Relaxed structures from a DFT study of the reaction AlI3* → AlI2* + I* on Al-terminated γ-TiAl(110) precovered with 4.4 N(CH3)2 per nm²

They can include metastable forms and reference structures, such as a clean host or a free molecule. Learned potentials proposed many of the starting structures, and made any amorphous part.

A slab (Al48C12H36N6Ti36), relaxed in rev-vdW-DF2 with the first 48 atoms held:
138
Lattice="12.1905 0 0 -4.0635 11.2331 0 0 0 27.5" pbc="T T F"
Al 0 1.404 6
Al 4.064 1.404 6
Al 8.127 1.404 6
Al 0 4.212 6
Al 4.064 4.212 6
Al 8.127 4.212 6
Al 0 7.021 6
Al 4.064 7.021 6
Al 8.127 7.021 6
Al 0 9.829 6
Al 4.064 9.829 6
Al 8.127 9.829 6
Ti 2.032 0 7.404
Ti 6.095 0 7.404
Ti 10.159 0 7.404
Ti 2.032 2.808 7.404
Ti 6.095 2.808 7.404
Ti 10.159 2.808 7.404
Ti -2.032 5.617 7.404
Ti 2.032 5.617 7.404
Ti 6.095 5.617 7.404
Ti -2.032 8.425 7.404
Ti 2.032 8.425 7.404
Ti 6.095 8.425 7.404
Al 0 1.404 8.808
Al 4.064 1.404 8.808
Al 8.127 1.404 8.808
Al 0 4.212 8.808
Al 4.064 4.212 8.808
Al 8.127 4.212 8.808
Al 0 7.021 8.808
Al 4.064 7.021 8.808
Al 8.127 7.021 8.808
Al 0 9.829 8.808
Al 4.064 9.829 8.808
Al 8.127 9.829 8.808
Ti 2.032 0 10.212
Ti 6.095 0 10.212
Ti 10.159 0 10.212
Ti 2.032 2.808 10.212
Ti 6.095 2.808 10.212
Ti 10.159 2.808 10.212
Ti -2.032 5.617 10.212
Ti 2.032 5.617 10.212
Ti 6.095 5.617 10.212
Ti -2.032 8.425 10.212
Ti 2.032 8.425 10.212
Ti 6.095 8.425 10.212
Al 0.018 1.382 11.631
Al 4.066 1.408 11.562
Al 8.104 1.407 11.645
Al 0.009 4.22 11.63
Al 8.111 4.196 11.637
Al 4.053 4.257 11.625
Al -0.027 6.989 11.622
Al 8.143 7.012 11.636
Al 0 9.806 11.594
Al 8.16 9.858 11.621
Al 4.08 7.061 11.653
Al 4.047 9.807 11.652
Ti 5.985 2.829 12.943
Ti 2.056 2.811 12.999
Ti 10.227 2.799 12.974
Ti 1.893 8.412 12.997
Ti 6.264 8.457 13.007
Ti -1.892 11.209 12.955
Ti 1.996 11.218 13.033
Ti 6.007 11.219 12.984
Ti 6.097 5.642 13.083
Ti 10.084 5.584 13.071
Ti 2.08 5.664 13.059
Ti -2.032 8.419 13.076
Al 4.071 1.413 14.245
Al 0.034 4.215 14.341
Al -0.061 6.968 14.341
Al 0.017 1.432 14.401
Al 8.109 1.382 14.431
Al 8.01 4.157 14.446
Al 4.186 7.062 14.443
Al 4.003 9.845 14.442
Al 8.224 9.898 14.452
Al 4.099 4.234 14.645
Al 8.103 7.01 14.701
Al -0.028 9.824 14.724
N 0.09 0.1 15.911
N 8.077 2.759 15.914
N 4.069 8.437 15.893
H 1.974 8.195 16.086
H 2.188 0.306 16.16
H 10.19 2.786 16.15
H 10.185 0.041 16.254
H 2.271 2.691 16.279
H 5.973 2.683 16.26
H 6.153 8.633 16.274
N 3.724 4.184 16.46
N 8.21 6.984 16.549
H 4.698 0.738 16.622
N 0.091 9.932 16.579
C 2.849 8.367 16.72
H -2.73 8.662 16.679
C 11.123 0.084 16.825
C 1.283 0.239 16.772
C 6.914 2.581 16.816
C 9.283 2.845 16.767
H 7.064 5.254 16.825
C 5.205 8.589 16.824
C 2.719 3.336 17.047
H 4.977 5.78 16.972
H -0.42 7.924 16.992
H 6.949 1.582 17.284
H 9.303 3.796 17.324
C 8.911 7.967 17.33
H 2.708 9.313 17.27
C 0.483 11.116 17.302
H 1.189 1.146 17.393
C 4.308 5.051 17.449
C 7.611 6.004 17.412
H 5.076 9.51 17.419
H 11.13 0.99 17.452
H 9.283 2.022 17.5
H 1.896 3.93 17.506
H 2.93 7.547 17.453
H 5.241 7.744 17.53
C -0.139 8.855 17.513
H 7.119 10.447 17.498
H -2.682 10.611 17.452
H 6.931 3.33 17.624
H 3.137 2.689 17.85
H 1.437 10.974 17.857
H 8.371 5.488 18.037
H 3.532 5.605 18.018
H -2.545 7.489 18.01
H 8.221 8.553 17.981
H 3.785 0.179 18.057
H 6.893 6.461 18.127
H 0.757 8.642 18.133
H 4.904 4.489 18.202
H -0.951 9.101 18.227
